At the GGA-PBEsol level, randomly distributed Ge_Al substitutional defects in cubic scandium trialuminide (space group Pm3̄m) (Al-site fraction 4%, overall site fraction 2.9/100) shows a typical Ge–Ge NN distance of 5.19 Å, a typical interatomic distance from germanium to the closest scandium atom of 2.82 Å, a typical interatomic distance from germanium to the closest aluminum atom of 2.88 Å, a typical Sc–Sc NN distance of 4.06 Å, a typical interatomic distance from scandium to the closest aluminum atom of 2.86 Å and a typical Al–Al NN distance of 2.86 Å.